Calculated properties

At the r²SCAN level, Sc6MgHf (space group P4/mmm) shows a states at the Fermi level per eV per atom of its element (Sc 3d) of 0.97 and a states at the Fermi level per eV per atom of its element (Hf 5d) of 0.93. According to r²SCAN+rVV10, monoclinic NiPtTe4 (space group P2/m) has a states at the Fermi level per eV per atom of its element (Ni 3d) of 0.70, a states at the Fermi level per eV per atom of its element (Pt 5d) of 0.25, a states at the Fermi level per eV per atom of its element (Te 5s) of 0.030 and a states at the Fermi level per eV per atom of its element (Te 5p) of 0.42. According to r²SCAN, hexagonal Ti5Cu (space group P-62m) has a states at the Fermi level per eV per atom of its element (Ti 3d) of 1.16 and a states at the Fermi level per eV per atom of its element (Cu 3d) of 0.17. According to r²SCAN, Hf2ZrNiPd3As4 (space group Pm) has a states at the Fermi level per eV per atom of its element (Hf 5d) of 0.13, a states at the Fermi level per eV per atom of its element (Zr 4d) of 0.14, a states at the Fermi level per eV per atom of its element (Ni 3d) of 0.11, a states at the Fermi level per eV per atom of its element (Pd 4d) of 0.058, a states at the Fermi level per eV per atom of its element (As 4s) of 0.003 and a states at the Fermi level per eV per atom of its element (As 4p) of 0.059. At the r²SCAN level, orthorhombic ScMg3Au2 (space group Pmc2_1) shows a states at the Fermi level per eV per atom of its element (Sc 3d) of 1.30 and a states at the Fermi level per eV per atom of its element (Au 5d) of 0.050. At the r²SCAN level, Y2CoNiGe4 (space group Amm2) shows a states at the Fermi level per eV per atom of its element (Y 4d) of 0.51, a states at the Fermi level per eV per atom of its element (Co 3d) of 0.72, a states at the Fermi level per eV per atom of its element (Ni 3d) of 0.41, a states at the Fermi level per eV per atom of its element (Ge 4s) of 0.052 and a states at the Fermi level per eV per atom of its element (Ge 4p) of 0.24. According to r²SCAN+rVV10, monoclinic CoNSe (space group C2/m) has a states at the Fermi level per eV per atom of its element (Co 3d) of 0.80, a states at the Fermi level per eV per atom of its element (N 2p) of 0.004 and a states at the Fermi level per eV per atom of its element (Se 4p) of 0.43. At the r²SCAN+rVV10 level, monoclinic La3BiPO (space group P2_1/m) shows a states at the Fermi level per eV per atom of its element (La 5d) of 0.65, a states at the Fermi level per eV per atom of its element (La 4f) of 0.060, a states at the Fermi level per eV per atom of its element (Bi 6s) of 0.003, a states at the Fermi level per eV per atom of its element (Bi 6p) of 0.099, a states at the Fermi level per eV per atom of its element (P 3p) of 0.046 and a states at the Fermi level per eV per atom of its element (O 2p) of 0.043. At the r²SCAN level, monoclinic CoNi (space group C2/m) shows a states at the Fermi level per eV per atom of its element (Co 3d) of 0.87 and a states at the Fermi level per eV per atom of its element (Ni 3d) of 0.64. At the r²SCAN level, orthorhombic BaCu2Ga5 (space group Immm) shows a states at the Fermi level per eV per atom of its element (Ba 5d) of 0.36, a states at the Fermi level per eV per atom of its element (Cu 3d) of 0.12, a states at the Fermi level per eV per atom of its element (Ga 4s) of 0.086 and a states at the Fermi level per eV per atom of its element (Ga 4p) of 0.29. At the r²SCAN level, cubic Ni2ZnAl (space group Fm-3m) shows a states at the Fermi level per eV per atom of its element (Ni 3d) of 0.62, a states at the Fermi level per eV per atom of its element (Zn 3d) of 0.013 and a states at the Fermi level per eV per atom of its element (Al 3p) of 0.39. According to r²SCAN, Zr3NbC4 (space group R-3m) has a states at the Fermi level per eV per atom of its element (Zr 4d) of 0.18, a states at the Fermi level per eV per atom of its element (Nb 4d) of 0.67 and a states at the Fermi level per eV per atom of its element (C 2p) of 0.18. At the r²SCAN level, CoNi5Ga6 (space group Immm) shows a states at the Fermi level per eV per atom of its element (Co 3d) of 0.54, a states at the Fermi level per eV per atom of its element (Ni 3d) of 0.44, a states at the Fermi level per eV per atom of its element (Ga 4s) of 0.039 and a states at the Fermi level per eV per atom of its element (Ga 4p) of 0.19. At the r²SCAN level, orthorhombic Ca2Rh2AsP (space group Pmc2_1) shows a states at the Fermi level per eV per atom of its element (Ca 3d) of 0.28, a states at the Fermi level per eV per atom of its element (Rh 4d) of 0.81, a states at the Fermi level per eV per atom of its element (As 4s) of 0.036, a states at the Fermi level per eV per atom of its element (As 4p) of 0.68 and a states at the Fermi level per eV per atom of its element (P 3p) of 0.67. According to r²SCAN, YNi3Zn2 (space group Cmmm) has a states at the Fermi level per eV per atom of its element (Y 4d) of 0.93, a states at the Fermi level per eV per atom of its element (Ni 3d) of 0.70 and a states at the Fermi level per eV per atom of its element (Zn 3d) of 0.022. At the r²SCAN level, tetragonal FeNiRh6 (space group P4/mmm) shows a states at the Fermi level per eV per atom of its element (Fe 3d) of 0.51, a states at the Fermi level per eV per atom of its element (Ni 3d) of 1.11 and a states at the Fermi level per eV per atom of its element (Rh 4d) of 0.96. At the r²SCAN level, cubic MoMn2Co (space group Fm-3m) shows a states at the Fermi level per eV per atom of its element (Mo 4d) of 0.53, a states at the Fermi level per eV per atom of its element (Mn 3d) of 0.24 and a states at the Fermi level per eV per atom of its element (Co 3d) of 0.29. According to r²SCAN, hexagonal TiNiIr (space group P6_3/mmc) has a states at the Fermi level per eV per atom of its element (Ti 3d) of 0.38, a states at the Fermi level per eV per atom of its element (Ni 3d) of 0.59 and a states at the Fermi level per eV per atom of its element (Ir 5d) of 0.59. At the r²SCAN level, tetragonal HfPd9In2 (space group P4/mmm) shows a states at the Fermi level per eV per atom of its element (Hf 5d) of 0.31, a states at the Fermi level per eV per atom of its element (Pd 4d) of 0.42, a states at the Fermi level per eV per atom of its element (In 5s) of 0.13 and a states at the Fermi level per eV per atom of its element (In 5p) of 0.13. According to r²SCAN, cubic CuNi4InSe8 (space group F-43m) has a states at the Fermi level per eV per atom of its element (Cu 3d) of 0.25, a states at the Fermi level per eV per atom of its element (Ni 3d) of 0.27, a states at the Fermi level per eV per atom of its element (In 5s) of 0.011, a states at the Fermi level per eV per atom of its element (In 5p) of 0.039 and a states at the Fermi level per eV per atom of its element (Se 4p) of 0.43. At the r²SCAN level, triclinic YbPd(CO3)2 (space group P-1) shows a states at the Fermi level per eV per atom of its element (Yb 5d) of 0.026, a states at the Fermi level per eV per atom of its element (Yb 4f) of 2.93, a states at the Fermi level per eV per atom of its element (Pd 4d) of 1.18, a states at the Fermi level per eV per atom of its element (C 2p) of 0.019 and a states at the Fermi level per eV per atom of its element (O 2p) of 0.12. At the r²SCAN level, rhombohedral Ti4C2ON (space group R-3m) shows a states at the Fermi level per eV per atom of its element (Ti 3d) of 0.71, a states at the Fermi level per eV per atom of its element (C 2p) of 0.083, a states at the Fermi level per eV per atom of its element (O 2p) of 0.11 and a states at the Fermi level per eV per atom of its element (N 2p) of 0.14. According to r²SCAN, Zr4Mo2In3C3 (space group C2/c) has a states at the Fermi level per eV per atom of its element (Zr 4d) of 0.48, a states at the Fermi level per eV per atom of its element (Mo 4d) of 0.74, a states at the Fermi level per eV per atom of its element (In 5s) of 0.013, a states at the Fermi level per eV per atom of its element (In 5p) of 0.14 and a states at the Fermi level per eV per atom of its element (C 2p) of 0.065. According to r²SCAN, tetragonal Ca2MnPt7P3 (space group I-4m2) has a states at the Fermi level per eV per atom of its element (Ca 3d) of 0.13, a states at the Fermi level per eV per atom of its element (Mn 3d) of 0.11, a states at the Fermi level per eV per atom of its element (Pt 5d) of 0.28 and a states at the Fermi level per eV per atom of its element (P 3p) of 0.32.